Relaxed structures from a DFT study of interstitial O at the threading mixed (a+c) dislocation in GaN (P63mc)

They can include metastable forms and reference structures, such as a clean host or a free molecule. Learned potentials proposed many of the starting structures, and made any amorphous part.

The defect in the dipole's cell (Ga336N336O, charge -1, net moment 1 μB), relaxed in r2SCAN:
673
Lattice="19.2073 -19.3712 2.4399 18.9034 19.3712 -3.2153 0 0 10.3674" pbc="T T T"
N 17.003 11.969 -1.816
N 23.347 12.017 -1.814
N 20.195 11.988 -1.747
N 15.606 14.799 -1.718
Ga 28.004 7.495 -1.623
N 18.789 14.761 -1.623
N 21.952 14.775 -1.631
Ga 13.72 10.097 -1.469
Ga 26.441 10.192 -1.433
N 20.659 17.544 -1.415
N 17.502 17.556 -1.409
Ga 15.309 7.269 -1.345
Ga 24.888 7.461 -1.274
Ga 16.916 10.102 -1.234
Ga 23.297 10.181 -1.21
Ga 15.4 12.916 -1.234
Ga 24.945 12.936 -1.211
Ga 18.55 7.348 -1.133
Ga 21.745 7.408 -1.111
Ga 20.123 10.14 -1.144
Ga 18.606 12.896 -1.095
Ga 21.791 12.921 -1.089
Ga 23.478 4.69 -0.988
Ga 20.325 4.622 -0.926
Ga 17.215 15.683 -0.948
Ga 20.394 15.68 -0.917
Ga 28.916 1.366 -0.67
Ga 22.303 1.887 -0.655
Ga 25.446 2.028 -0.723
Ga 19.107 18.454 -0.695
Ga 35.365 0.963 -0.624
Ga 32.22 1.125 -0.56
Ga 19.144 1.831 -0.63
N 32.543 4.751 -0.532
Ga 27.271 -0.672 -0.406
Ga 24.228 -0.848 -0.343
N 7.08 4.649 -0.263
Ga 34.126 3.747 -0.198
Ga 12.856 0.541 -0.125
N 10.358 4.579 -0.088
Ga 9.889 0.849 0.034
Ga 6.74 0.924 0.045
N 8.86 7.398 -0.025
Ga 26.235 -3.62 0.078
Ga 3.578 0.931 0.058
N 29.477 4.825 0.085
Ga 31.027 3.775 0.177
N 10.525 10.193 0.174
Ga 16.798 -3.79 0.298
Ga 5.441 3.706 0.273
Ga 8.655 3.672 0.348
N 12.121 7.316 0.269
N 27.958 7.495 0.315
Ga 28.01 -6.396 0.443
N 13.733 4.401 0.436
N 31.724 -4.641 0.51
Ga 29.748 -3.973 0.495
Ga 7.205 6.476 0.479
N 13.737 10.147 0.503
N 26.397 10.207 0.51
Ga 11.931 3.578 0.577
N 15.333 7.271 0.626
N 12.21 -4.755 0.689
N 26.572 4.673 0.688
Ga 10.425 6.415 0.678
Ga 29.584 6.587 0.729
N 24.878 7.432 0.672
N 16.924 10.115 0.73
N 23.275 10.183 0.74
N 15.388 12.945 0.733
N 24.897 12.966 0.737
Ga 15.401 -6.579 0.793
N 18.563 7.333 0.829
N 21.748 7.39 0.842
N 20.116 10.144 0.812
Ga 31.416 -6.47 0.949
N 17.123 4.505 0.933
Ga 12.084 9.197 0.937
N 18.586 12.918 0.864
N 21.758 12.942 0.864
N 33.552 -1.731 1.021
N 20.35 4.589 1.033
N 23.501 4.639 0.962
Ga 28.009 9.282 0.972
N 17.155 15.719 1.013
N 20.343 15.714 1.038
Ga 28.174 3.724 1.147
Ga 13.675 6.287 1.056
N 7.552 -7.355 1.19
N 9.235 -4.646 1.237
Ga 13.852 -4.053 1.153
N 25.509 1.879 1.241
N 28.757 1.866 1.172
Ga 26.5 6.523 1.191
Ga 15.29 9.16 1.242
Ga 13.72 12.023 1.197
Ga 12.28 -6.571 1.285
N 30.442 -1.138 1.276
N 35.377 0.998 1.336
N 19.169 1.786 1.329
N 22.334 1.844 1.305
Ga 24.88 9.258 1.283
N 19.057 18.497 1.259
Ga 10.688 -9.221 1.421
Ga 33.219 -3.62 1.37
N 32.247 1.19 1.372
N 16.012 1.647 1.352
Ga 16.956 6.396 1.42
Ga 18.52 9.199 1.421
Ga 21.721 9.236 1.436
Ga 16.954 11.975 1.402
Ga 23.349 12.004 1.421
N 6.174 -4.586 1.479
N 27.38 -0.882 1.538
Ga 20.189 6.457 1.537
Ga 23.366 6.494 1.468
Ga 20.172 11.983 1.481
Ga 15.473 14.786 1.489
N 11.212 -1.971 1.55
N 24.247 -0.915 1.613
Ga 15.588 3.519 1.584
Ga 25.123 3.744 1.608
Ga 18.727 14.747 1.599
Ga 21.92 14.757 1.599
Ga 9.169 -6.487 1.736
N 8.07 -1.832 1.675
N 14.772 -1.353 1.698
N 17.907 -1.05 1.716
N 21.083 -0.956 1.655
Ga 18.805 3.657 1.738
Ga 21.991 3.709 1.741
N 34.116 3.809 1.738
Ga 10.839 -3.81 1.823
N 4.913 -1.815 1.761
Ga 35.163 -0.89 1.762
N 12.837 0.577 1.805
Ga 17.444 17.533 1.812
Ga 20.616 17.522 1.812
Ga 32.107 -0.692 1.894
N 19.873 -3.743 2.013
N 23.033 -3.702 1.954
N 26.253 -3.68 2.032
N 9.902 0.896 1.986
N 3.603 0.956 2.013
N 6.764 0.955 1.999
Ga 23.982 0.969 2.021
Ga 27.19 1.023 1.973
N 23.066 -14.717 2.128
Ga 7.779 -3.693 2.116
Ga 17.672 0.838 2.099
Ga 20.812 0.922 2.067
Ga 30.532 1.813 2.109
Ga 33.849 1.95 2.118
N 19.891 -14.719 2.177
N 21.62 -6.481 2.19
N 24.816 -6.455 2.201
N 16.773 -3.876 2.235
Ga 14.659 0.586 2.249
N 5.468 3.734 2.232
N 30.99 3.742 2.186
N 16.76 -14.677 2.329
N 21.621 -11.976 2.265
N 24.822 -11.964 2.271
N 20.084 -9.246 2.343
N 23.264 -9.219 2.274
Ga 4.649 -3.675 2.252
Ga 29.028 -1.796 2.27
N 8.684 3.712 2.311
N 18.456 -11.975 2.394
N 26.481 -9.203 2.364
N 18.471 -6.536 2.352
N 28.047 -6.442 2.408
N 29.571 -3.771 2.365
Ga 19.559 -1.875 2.432
Ga 22.722 -1.823 2.378
Ga 25.883 -1.785 2.364
Ga 12.891 -1.399 2.399
Ga 9.716 -0.992 2.379
N 7.23 6.502 2.44
Ga 19.623 -18.446 2.53
Ga 16.398 -2.029 2.522
Ga 3.363 -0.911 2.497
Ga 6.533 -0.917 2.451
N 11.958 3.607 2.534
N 16.926 -9.259 2.575
Ga 32.589 4.645 2.626
N 10.459 6.442 2.645
Ga 21.468 -15.676 2.722
N 15.308 -11.949 2.672
N 15.339 -6.554 2.732
Ga 21.492 -4.613 2.689
Ga 24.668 -4.573 2.693
Ga 11.569 1.707 2.721
Ga 8.39 1.829 2.733
Ga 2.048 1.855 2.737
Ga 5.217 1.863 2.719
N 29.521 6.566 2.664
Ga 18.32 -15.676 2.812
Ga 18.389 -4.68 2.842
Ga 20.046 -12.917 2.921
Ga 23.213 -12.901 2.859
Ga 21.688 -10.149 2.935
Ga 24.865 -10.123 2.938
N 13.779 -9.234 2.942
Ga 20.084 -7.407 2.938
Ga 23.234 -7.362 2.859
N 31.363 -6.381 2.899
Ga 27.913 -4.552 2.92
N 12.11 9.209 2.91
N 27.961 9.266 2.912
Ga 26.427 -7.337 2.962
N 13.73 -3.77 2.971
Ga 7.097 4.627 2.959
N 13.729 6.305 3.034
Ga 16.907 -12.901 3.114
N 12.181 -11.887 3.072
Ga 18.538 -10.168 3.084
Ga 28.08 -10.114 3.09
N 28.046 3.687 3.15
Ga 10.358 4.541 3.124
N 26.428 6.502 3.133
Ga 16.962 -7.443 3.2
N 12.215 -6.516 3.225
Ga 29.605 4.748 3.234
Ga 8.847 7.396 3.193
N 15.31 9.175 3.211
N 24.847 9.25 3.229
N 13.72 12.079 3.162
Ga 29.673 -7.298 3.261
Ga 15.319 -4.717 3.299
N 33.124 -3.57 3.324
Ga 15.394 -10.16 3.38
N 10.63 -9.192 3.363
N 16.975 6.384 3.384
N 23.321 6.467 3.416
N 18.529 9.2 3.38
N 21.71 9.229 3.388
Ga 10.487 10.219 3.394
N 16.97 11.995 3.368
N 20.183 11.992 3.437
N 23.346 12.01 3.37
Ga 13.774 -12.853 3.461
Ga 31.331 -4.455 3.485
N 15.532 3.527 3.526
N 25.024 3.695 3.544
N 20.172 6.435 3.493
Ga 12.076 7.308 3.478
N 15.496 14.84 3.457
Ga 13.836 -7.445 3.618
Ga 28.018 7.462 3.553
N 18.753 14.77 3.558
N 21.941 14.774 3.552
N 9.107 -6.447 3.679
N 35.116 -0.832 3.718
N 18.757 3.627 3.695
N 21.927 3.667 3.693
Ga 13.762 4.425 3.667
Ga 13.682 10.168 3.705
Ga 26.447 10.178 3.748
Ga 12.254 -10.114 3.777
N 10.741 -3.727 3.758
N 32.113 -0.583 3.811
Ga 15.297 7.292 3.835
N 20.648 17.545 3.767
N 17.477 17.571 3.77
Ga 12.353 -4.721 3.935
N 27.071 1.029 3.911
Ga 26.602 4.719 3.895
Ga 24.906 7.436 3.905
Ga 16.903 10.12 3.947
N 17.618 0.796 4.048
N 20.746 0.871 4.02
N 23.894 0.915 3.977
N 30.33 1.371 3.955
Ga 18.547 7.355 4.049
Ga 20.121 10.141 4.038
Ga 23.302 10.171 3.972
Ga 24.946 12.93 3.972
Ga 15.359 12.951 3.952
Ga 10.708 -7.41 4.071
N 7.709 -3.644 4.062
N 33.819 2.065 4.077
Ga 17.08 4.559 4.144
Ga 21.752 7.402 4.07
Ga 18.592 12.903 4.088
Ga 21.788 12.917 4.093
N 4.591 -3.636 4.203
N 28.854 -1.693 4.17
N 14.619 0.557 4.182
Ga 23.493 4.67 4.193
Ga 17.178 15.701 4.227
N 22.648 -1.878 4.331
N 25.786 -1.828 4.313
Ga 33.47 -1.76 4.271
N 12.834 -1.323 4.335
N 9.656 -0.941 4.338
Ga 20.326 4.623 4.256
Ga 20.381 15.68 4.263
Ga 7.579 -7.372 4.431
N 19.499 -1.931 4.386
N 6.474 -0.87 4.407
Ga 25.44 1.959 4.441
Ga 28.614 2.089 4.361
N 19.644 -18.418 4.486
Ga 9.261 -4.681 4.481
N 16.391 -2.108 4.472
N 3.309 -0.869 4.451
Ga 30.319 -0.563 4.541
Ga 22.296 1.884 4.531
Ga 19.097 18.455 4.488
N 21.437 -4.656 4.64
N 24.63 -4.604 4.648
Ga 35.333 0.959 4.556
Ga 32.2 1.215 4.623
Ga 15.988 1.722 4.575
Ga 19.139 1.833 4.553
N 32.568 4.814 4.586
N 21.488 -15.651 4.676
Ga 6.163 -4.609 4.715
N 11.505 1.789 4.679
N 1.999 1.896 4.691
N 5.173 1.904 4.674
N 8.35 1.877 4.69
N 18.328 -15.647 4.764
N 23.228 -12.88 4.814
N 23.22 -7.375 4.815
N 18.312 -4.737 4.786
Ga 11.157 -2.065 4.783
Ga 24.195 -0.861 4.849
Ga 27.287 -0.727 4.767
N 20.046 -12.899 4.871
N 21.68 -10.144 4.886
N 24.882 -10.107 4.897
N 20.044 -7.427 4.886
N 26.454 -7.314 4.926
N 27.924 -4.484 4.859
Ga 8.036 -1.872 4.902
Ga 14.743 -1.274 4.936
Ga 17.883 -0.987 4.938
Ga 21.049 -0.912 4.882
N 7.08 4.655 4.922
N 18.511 -10.166 5.029
Ga 4.879 -1.841 4.99
Ga 34.125 3.781 4.981
N 16.891 -12.878 5.058
N 28.108 -10.097 5.057
N 16.9 -7.47 5.142
Ga 12.854 0.542 5.059
N 10.356 4.584 5.096
Ga 18.095 -17.513 5.237
N 29.706 -7.269 5.234
N 15.206 -4.808 5.235
Ga 19.857 -3.702 5.245
Ga 22.999 -3.66 5.176
Ga 26.201 -3.603 5.234
Ga 3.571 0.931 5.241
Ga 6.737 0.924 5.228
Ga 9.887 0.85 5.217
N 29.441 4.886 5.183
N 8.864 7.417 5.161
N 15.349 -10.165 5.321
Ga 19.934 -14.755 5.41
Ga 23.098 -14.741 5.358
N 13.733 -12.856 5.399
Ga 21.619 -6.453 5.422
Ga 24.797 -6.408 5.431
N 10.534 10.245 5.368
Ga 21.648 -11.986 5.497
Ga 24.833 -11.963 5.497
Ga 23.27 -9.204 5.503
N 31.238 -4.333 5.484
Ga 16.794 -3.793 5.482
Ga 29.495 -3.248 5.485
Ga 5.441 3.708 5.457
Ga 8.654 3.674 5.531
N 12.118 7.329 5.452
N 27.931 7.525 5.491
Ga 16.817 -14.728 5.57
Ga 18.502 -11.996 5.631
Ga 20.109 -9.238 5.579
Ga 26.476 -9.166 5.585
N 13.767 -7.473 5.558
Ga 18.492 -6.508 5.591
Ga 28.033 -6.307 5.621
Ga 31.112 4.279 5.587
N 13.727 4.407 5.616
N 12.197 -10.127 5.718
Ga 7.209 6.485 5.662
N 13.738 10.159 5.674
N 26.388 10.219 5.691
Ga 16.972 -9.274 5.813
Ga 11.929 3.581 5.76
N 26.514 4.748 5.817
N 15.329 7.275 5.806
N 24.857 7.457 5.848
Ga 15.367 -11.993 5.896
N 12.207 -4.763 5.872
Ga 10.426 6.422 5.861
Ga 29.555 6.658 5.918
N 16.926 10.114 5.911
N 23.267 10.192 5.92
N 15.416 12.953 5.919
N 24.896 12.97 5.92
N 10.644 -7.423 6.01
Ga 15.397 -6.587 5.977
Ga 31.275 -6.239 6.043
N 18.559 7.334 6.011
N 21.738 7.398 6.022
N 20.114 10.145 5.993
N 18.596 12.918 6.047
N 21.76 12.944 6.046
N 17.12 4.506 6.114
N 23.479 4.662 6.139
Ga 12.086 9.211 6.118
Ga 13.835 -9.271 6.182
N 33.509 -1.653 6.227
N 20.344 4.593 6.214
Ga 13.673 6.29 6.238
Ga 28.001 9.307 6.159
N 17.222 15.729 6.186
N 20.365 15.716 6.217
Ga 12.25 -11.938 6.314
Ga 13.849 -4.062 6.335
N 30.438 -1.219 6.299
N 28.75 2.067 6.325
N 7.553 -7.367 6.373
N 9.233 -4.651 6.42
N 25.477 1.957 6.394
Ga 28.128 3.923 6.398
Ga 26.47 6.565 6.386
Ga 15.293 9.159 6.419
Ga 13.746 12.019 6.352
N 19.077 18.501 6.441
Ga 12.277 -6.579 6.468
Ga 33.129 -3.521 6.527
N 35.343 1.023 6.514
N 16.009 1.647 6.535
N 19.165 1.789 6.512
N 22.326 1.856 6.488
Ga 24.871 9.274 6.468
Ga 10.686 -9.234 6.602
N 32.142 1.301 6.575
Ga 16.954 6.397 6.601
Ga 23.353 6.51 6.65
Ga 18.521 9.197 6.603
Ga 21.717 9.24 6.619
Ga 16.97 11.966 6.586
Ga 23.349 12.008 6.604
N 6.171 -4.59 6.662
N 11.211 -1.975 6.733
N 27.24 -0.64 6.684
Ga 20.184 6.459 6.72
Ga 20.178 11.981 6.664
Ga 15.59 14.783 6.683
N 21.069 -0.95 6.838
N 24.211 -0.883 6.803
Ga 15.59 3.519 6.77
Ga 25.105 3.8 6.786
Ga 18.766 14.744 6.784
Ga 21.934 14.757 6.783
Ga 9.168 -6.493 6.918
N 4.909 -1.817 6.944
N 8.068 -1.835 6.858
N 14.771 -1.352 6.881
N 17.901 -1.048 6.899
Ga 35.151 -0.864 6.949
Ga 18.802 3.659 6.921
Ga 21.983 3.718 6.925
N 34.098 3.84 6.921
Ga 10.837 -3.814 7.006
Ga 32.024 -0.628 7.043
N 12.835 0.574 6.989
Ga 17.477 17.532 7
Ga 20.631 17.522 6.996
N 22.995 -3.689 7.132
N 18.041 -17.462 7.192
N 19.86 -3.74 7.196
N 26.138 -3.628 7.192
N 9.9 0.893 7.169
Ga 20.809 0.927 7.25
N 3.598 0.955 7.196
N 6.761 0.953 7.182
Ga 23.983 1.001 7.207
Ga 27.159 1.238 7.183
N 23.066 -14.714 7.313
Ga 7.777 -3.696 7.299
O 28.868 -3.158 7.27
Ga 17.67 0.84 7.283
Ga 33.825 1.98 7.315
N 19.889 -14.719 7.361
N 21.624 -11.974 7.449
N 21.62 -6.478 7.375
N 24.815 -6.434 7.391
N 16.768 -3.874 7.418
Ga 4.645 -3.678 7.434
Ga 28.921 -1.222 7.38
Ga 14.657 0.585 7.432
Ga 30.539 2.162 7.369
N 5.466 3.732 7.415
N 31.004 4.031 7.402
N 16.763 -14.666 7.516
N 24.828 -11.952 7.456
N 20.089 -9.243 7.527
N 23.269 -9.213 7.458
N 26.496 -9.167 7.548
N 18.472 -6.532 7.535
Ga 25.864 -1.722 7.516
N 8.683 3.709 7.494
N 18.464 -11.97 7.577
N 28.08 -6.317 7.592
Ga 19.552 -1.872 7.616
Ga 22.706 -1.812 7.562
Ga 12.892 -1.405 7.583
Ga 9.716 -0.995 7.562
Ga 6.531 -0.919 7.634
N 7.23 6.499 7.623
Ga 19.608 -18.448 7.713
Ga 16.396 -2.027 7.705
Ga 3.359 -0.912 7.68
N 11.957 3.602 7.717
N 15.333 -11.922 7.84
N 16.934 -9.249 7.755
N 10.459 6.434 7.827
N 29.517 6.64 7.85
Ga 21.467 -15.675 7.905
N 15.339 -6.551 7.916
Ga 21.474 -4.609 7.873
Ga 24.617 -4.549 7.876
Ga 11.567 1.703 7.903
Ga 8.388 1.826 7.916
Ga 2.043 1.855 7.919
Ga 5.214 1.861 7.902
Ga 32.668 4.736 7.917
Ga 18.317 -15.677 7.996
Ga 23.218 -12.896 8.042
Ga 23.238 -7.357 8.042
N 31.413 -6.269 8.043
Ga 18.383 -4.678 8.026
Ga 20.051 -12.916 8.104
Ga 21.693 -10.146 8.118
Ga 24.877 -10.106 8.118
N 13.782 -9.228 8.123
Ga 20.086 -7.406 8.121
Ga 26.455 -7.29 8.127
Ga 27.795 -4.43 8.069
Ga 7.096 4.623 8.142
N 12.123 9.187 8.091
N 27.955 9.296 8.098
N 13.727 -3.768 8.151
N 13.733 6.293 8.217
Ga 16.92 -12.891 8.297
N 12.183 -11.873 8.259
Ga 18.543 -10.164 8.267
Ga 28.091 -10.088 8.274
N 27.989 3.885 8.252
Ga 10.358 4.535 8.307
N 26.401 6.557 8.328
N 13.814 11.956 8.325
Ga 16.966 -7.436 8.383
Ga 29.717 -7.219 8.435
N 12.215 -6.514 8.408
Ga 8.848 7.386 8.375
N 15.339 9.133 8.39
N 24.838 9.272 8.414
N 10.627 -9.185 8.545
Ga 15.317 -4.713 8.483
N 33.309 -3.536 8.488
Ga 29.528 4.842 8.521
Ga 13.821 -12.772 8.643
Ga 15.407 -10.136 8.562
N 16.983 6.37 8.567
N 23.309 6.484 8.599
N 18.539 9.189 8.564
N 21.709 9.233 8.572
Ga 10.496 10.191 8.569
N 15.535 3.521 8.712
N 25.006 3.75 8.73
N 20.172 6.433 8.676
Ga 12.078 7.291 8.661
Ga 13.838 -7.438 8.801
N 9.106 -6.443 8.862
Ga 31.716 -4.515 8.934
N 10.741 -3.726 8.941
N 35.165 -0.817 8.899
N 18.759 3.623 8.879
N 21.923 3.672 8.877
Ga 13.765 4.417 8.852
Ga 12.255 -10.093 8.963
N 32.105 -0.6 8.969
Ga 12.353 -4.718 9.119
N 28.998 -0.553 9.138
N 27.036 1.168 9.121
Ga 26.591 4.76 9.099
N 7.711 -3.642 9.245
N 17.622 0.795 9.233
N 20.753 0.873 9.204
N 23.915 0.941 9.164
Ga 10.708 -7.403 9.255
N 30.392 -3.193 9.259
N 33.847 2.026 9.258
N 30.641 2.129 9.345
Ga 17.085 4.552 9.331
N 4.599 -3.634 9.384
Ga 33.541 -1.741 9.43
N 14.621 0.556 9.365
N 22.675 -1.868 9.518
N 25.849 -1.826 9.482
N 12.837 -1.325 9.519
N 9.658 -0.941 9.522
Ga 7.577 -7.364 9.616
N 19.51 -1.927 9.571
N 3.318 -0.868 9.634
N 6.478 -0.869 9.59
N 19.63 -18.416 9.669
Ga 9.263 -4.679 9.665
N 16.397 -2.105 9.656
N 21.448 -4.649 9.827
N 24.649 -4.595 9.842
Ga 30.539 -1.364 9.803
Ga 15.991 1.719 9.759
N 21.485 -15.652 9.859
N 18.325 -15.643 9.946
Ga 6.168 -4.607 9.899
N 11.507 1.787 9.862
N 2.009 1.897 9.873
N 5.177 1.903 9.857
N 8.353 1.876 9.873
N 23.227 -12.883 9.997
N 23.223 -7.374 9.997
N 18.319 -4.732 9.971
N 27.929 -4.549 10.043
Ga 11.159 -2.064 9.967
N 20.047 -12.899 10.055
N 21.682 -10.144 10.069
N 24.879 -10.115 10.076
N 20.048 -7.423 10.069
N 26.449 -7.343 10.092
Ga 8.039 -1.871 10.085
Ga 14.746 -1.273 10.12
Ga 17.89 -0.987 10.122
Ga 21.064 -0.91 10.066
N 16.893 -12.868 10.241
N 18.514 -10.161 10.213
N 28.112 -10.104 10.239
Ga 4.885 -1.84 10.174
N 16.905 -7.461 10.325
Ga 18.083 -17.507 10.42
N 29.752 -7.277 10.413
N 15.209 -4.8 10.418
Ga 19.864 -3.699 10.43
Ga 23.013 -3.655 10.366
Ga 23.096 -14.744 10.541
N 15.359 -10.144 10.504
Ga 19.934 -14.754 10.595
N 13.758 -12.802 10.582
Ga 21.623 -6.45 10.605
Ga 24.802 -6.414 10.61
Ga 21.649 -11.986 10.681
Ga 24.831 -11.97 10.68
Ga 23.271 -9.205 10.686
N 13.771 -7.461 10.74
Ga 16.821 -14.72 10.753
Ga 18.507 -11.992 10.816
Ga 20.113 -9.236 10.763
Ga 26.469 -9.188 10.769
Ga 18.497 -6.503 10.776
N 12.203 -10.099 10.899
Ga 16.981 -9.262 11
Ga 15.389 -11.96 11.098
N 10.646 -7.411 11.194
Ga 13.842 -9.256 11.369
Ga 12.257 -11.905 11.502
N 18.064 -17.458 12.373
